compound, symmetry, functional, energy of formation [eV per atom]
LaP3V5, Cmcm, PBE, -0.8